{"formula": "GaRh₃Sb", "sg": "P4/nmm", "xc": "DFT (r2SCAN)", "net moment [μB/atom]": 0.0}
{"formula": "GaFe₆Sc₇", "sg": "R3̄", "xc": "DFT (r2SCAN)", "net moment [μB/atom]": 0.7}
{"formula": "C", "sg": "Immm", "xc": "r²SCAN+rVV10", "net moment [μB/atom]": 0.0}
{"formula": "Sn₂Lu₂S₅", "sg": "P3̄m1", "xc": "HSE06+D3", "net moment [μB/atom]": 0.0}
{"formula": "Re₂Ca₂LiCsO₁₀", "sg": "P4/nmm", "xc": "DFT (r2SCAN)", "net moment [μB/atom]": 0.0}
{"formula": "CaFeGeSb₂P₆O₂₄", "sg": "R3", "xc": "r²SCAN+U", "remark": "the magnetic order is undecided", "net moment [μB/atom]": 0.1}
{"formula": "Cu₂B₃N₃I₂", "sg": "P321", "xc": "DFT (r2SCAN)", "net moment [μB/atom]": 0.0}
{"formula": "SnK₂Se₃", "sg": "Pnma", "xc": "DFT (r2SCAN)", "net moment [μB/atom]": 0.0}
{"formula": "Mn₅KGe₃", "sg": "P4/nmm", "xc": "DFT (r2SCAN)", "remark": "the magnetic order is undecided", "net moment [μB/atom]": 1.1}
{"formula": "langbeinite-type Mo₃Mg₂Cs₂O₁₂", "xc": "DFT (r2SCAN)", "net moment [μB/atom]": 0.0}
{"formula": "Mo₃Na₄As₃H", "sg": "P6₃/m", "xc": "r²SCAN+rVV10", "net moment [μB/atom]": 0.0}
{"formula": "PtSb2(PO4)2(P2O7)2", "sg": "R-3", "xc": "r²SCAN+rVV10", "net moment [μB/atom]": 0.0}
{"formula": "RuMg₈Ag₁₆Si₇Se₃₂", "sg": "P4̄2m", "xc": "HSEsol", "net moment [μB/atom]": 0.0}
{"formula": "C15 Rh₂Lu", "sg": "Fd3̄m", "xc": "DFT (r2SCAN)", "net moment [μB/atom]": 0.0}
{"formula": "Co₂LaGe₂", "sg": "I4/mmm", "xc": "DFT (r2SCAN)", "net moment [μB/atom]": 0.0}
{"formula": "ZnMgO₂", "sg": "P3m1", "xc": "hybrid DFT (HSE06)", "net moment [μB/atom]": 0.0}
{"formula": "Hf4VTe4", "sg": "I4/m", "xc": "DFT-PBEsol", "net moment [μB/atom]": 0.0}
{"formula": "Sc3HfHgB7", "sg": "P-3m1", "xc": "DFT (r2SCAN)", "net moment [μB/atom]": 0.0}
{"formula": "Hf₁₂MgN₆S₁₂", "sg": "P3̄1m", "xc": "DFT (r2SCAN)", "net moment [μB/atom]": 0.0}
{"formula": "Tc₄Mo₁₈Nb₃S₄₇", "sg": "P31m", "xc": "r²SCAN+rVV10", "remark": "the magnetic order is undecided", "net moment [μB/atom]": 0.0}
{"formula": "ScTa27As18S18", "sg": "Cm", "xc": "DFT (r2SCAN)", "net moment [μB/atom]": 0.0}
{"formula": "InAl3Sb4", "sg": "Pmn21", "xc": "DFT (r2SCAN)", "net moment [μB/atom]": 0.0}
{"formula": "Re₂BC", "sg": "P3̄m1", "xc": "DFT (r2SCAN)", "net moment [μB/atom]": 0.0}
{"formula": "GaCo₂Ta₂Sb", "sg": "Pmc2₁", "xc": "r²SCAN+rVV10", "remark": "the magnetic order is undecided", "net moment [μB/atom]": 0.3}